[LAK on r2SCAN geometries] Ga2O3 in the amorphous phase, 72 Ga atoms, sample 4, generated by quenching, no defect introduced (remark: such values missed their lab check; a learned potential made the glass): mean size of the quadrupole coupling C_Q of ⁷¹Ga (over all) = 16.1 MHz, mean size of the quadrupole coupling C_Q of ⁷¹Ga (over the 34 bonded to 4 O) = 16.1 MHz, mean size of the quadrupole coupling C_Q of ⁷¹Ga (over the 33 bonded to 5 O) = 16.3 MHz, mean size of the quadrupole coupling C_Q of ⁷¹Ga (over the 5 bonded to 6 O) = 15.5 MHz